DFT results

When the (0 1 0) surface of Ni3W4 (Cm) (4.0 Å thin film) is calculated with r2SCAN, the nearest-neighbor distance averaged over all atoms is 2.422 angstrom, the separation of the film's two opposite outermost atomic planes is 2.473 angstrom and the shortest interatomic contact is 2.302 angstrom.
We ran r2SCAN on the (1 1 0) surface of Ir2MnHf3 (P4/mmm) (6.9 Å thin film) and found that its nearest-neighbor distance averaged over all atoms is 2.735 angstrom, its separation of the film's two opposite outermost atomic planes is 4.889 angstrom and its shortest interatomic contact is 2.654 angstrom.
When the (1 1 0) surface of Rh4IrNb5 (P4/mmm) (4.0 Å thin film) is calculated with r2SCAN, the nearest-neighbor distance averaged over all atoms is 2.612 angstrom, the separation of the film's two opposite outermost atomic planes is 2.428 angstrom and the shortest interatomic contact is 2.578 angstrom.
We ran r2SCAN on the (1 1 0) surface of AgPt2Mo (P4/mmm) (5.9 Å thin film) and found that its nearest-neighbor distance averaged over all atoms is 2.700 angstrom, its separation of the film's two opposite outermost atomic planes is 4.101 angstrom and its shortest interatomic contact is 2.628 angstrom.
When the (1 1 0) surface of ordered Zr0.8Ti0.2C (I4/mmm) (9.2 Å thin film) is calculated with r2SCAN, the nearest-neighbor distance averaged over all atoms is 2.235 angstrom, the separation of the film's two opposite outermost atomic planes is 7.000 angstrom and the shortest interatomic contact is 2.069 angstrom.
When the (0 1 0) surface of GaScY2N4 (C2/m) (4.9 Å thin film) is calculated with r2SCAN, the nearest-neighbor distance averaged over all atoms is 2.159 angstrom, the separation of the film's two opposite outermost atomic planes is 3.350 angstrom and the shortest interatomic contact is 2.071 angstrom.
When the (1 0 0) surface of Ag4ScY (Cmmm) (10.2 Å thin film) is calculated with r2SCAN, the nearest-neighbor distance averaged over all atoms is 2.904 angstrom, the separation of the film's two opposite outermost atomic planes is 8.075 angstrom and the shortest interatomic contact is 2.841 angstrom.
When the (001) surface of Zr2Sn (Pnma) (4.6 Å film) is calculated with r2SCAN, the nearest-neighbor distance averaged over all atoms is 2.933 angstrom, the separation of the film's two opposite outermost atomic planes is 3.554 angstrom and the shortest interatomic contact is 2.861 angstrom.
When a (11-20)-oriented film of Cu3NiCo (~7 Å thick, outermost Co replaced by Pt) is calculated with PBEsol, the nearest-neighbor distance averaged over all atoms is 2.412 angstrom, the thickness d from the bottommost to the topmost atom is 6.235 angstrom and the distance from a substituted site to the nearest host atom in the film is 2.507 angstrom.
When the (1 0 0) surface of NiRb2As2 (Cmcm) (10.2 Å thin film) is calculated with PBEsol, the nearest-neighbor distance averaged over all atoms is 2.737 angstrom, the separation of the film's two opposite outermost atomic planes is 9.118 angstrom and the shortest interatomic contact is 2.327 angstrom.
We ran PBEsol on a (101)-oriented film of AuPtCa4 (film thickness ~12 Å, {111}-oriented with respect to the parent cubic axes, Sr in place of the outermost Ca) and found that its nearest-neighbor distance averaged over all atoms is 3.007 angstrom, its thickness d from the bottommost to the topmost atom is 10.82 angstrom and its distance from a substituted site to the nearest host atom in the film is 3.075 angstrom.
When the (10-10) surface of Mn4NbZr (P-3m1) (12.5 Å thin film) is calculated with r2SCAN, the nearest-neighbor distance averaged over all atoms is 2.618 angstrom, the separation of the film's two opposite outermost atomic planes is 12.36 angstrom and the shortest interatomic contact is 2.466 angstrom.
When the (001) surface of monoclinic Y2O3 (C2/m) (14.0 Å film) is calculated with HSE06, the nearest-neighbor distance averaged over all atoms is 2.188 angstrom, the separation of the film's two opposite outermost atomic planes is 12.95 angstrom and the shortest interatomic contact is 2.017 angstrom.
We ran PBEsol on a (010)-oriented film of CuAu5 (~8 Å thick ({11-20} of the parent hexagonal lattice), outermost Au replaced by Ag) and found that its nearest-neighbor distance averaged over all atoms is 2.656 angstrom, its thickness d from the bottommost to the topmost atom is 7.222 angstrom and its distance from a substituted site to the nearest host atom in the film is 2.659 angstrom.
When a (001) film of ZrGe3 (about 10 Å thick, with Y for the outermost Zr) is calculated with PBEsol, the nearest-neighbor distance averaged over all atoms is 2.591 angstrom, the thickness d from the bottommost to the topmost atom is 7.892 angstrom and the distance from a substituted site to the nearest host atom in the film is 2.880 angstrom.
We ran r2SCAN on the (110) surface of ZrAu2Ga (Fm-3m) (11.6 Å film) and found that its nearest-neighbor distance averaged over all atoms is 2.791 angstrom, its separation of the film's two opposite outermost atomic planes is 9.928 angstrom and its shortest interatomic contact is 2.687 angstrom.